According to r2SCAN, Zr2Ni2InBi [I-42d] has an electric field gradient V$_{zz}$ at Zr of -3.23 ×10²¹ V/m², an asymmetry parameter of the electric field gradient at Zr of 0.94, a magnitude of the Zr quadrupole coupling constant of 13.7 MHz, a highest ν$_{NQR}$(Zr) of 3.67 MHz, an electric field gradient V$_{zz}$ at Ni of -3.30 ×10²¹ V/m² and an asymmetry parameter of the electric field gradient at Ni of 0.93.